Calculated properties

Q: What does DFT (PBE) give for a Se substitutional on P in Pt5ZnP in P4/mmm (1 of 4 replaced)?
A: The DOS near E_F (about ±0.4 eV) is 0.383 states/eV per atom.

Q: What does PBE+D3(BJ) give for GeSiCSn in P3m1?
A: The DOS near E_F (about ±0.4 eV) is 0.087 states/eV per atom.